| Compound | Space group | System | Functional | Linear thermal expansivity at room temperature by molecular dynamics using an interatomic potential corrected by density functional theory [×10⁻⁶ K⁻¹] |
|---|---|---|---|---|
| BeV2O6 | I-42d | temperature: 800 | PET-MAD corrected by r2SCAN, by classical dynamics at 300 K | -11.4 |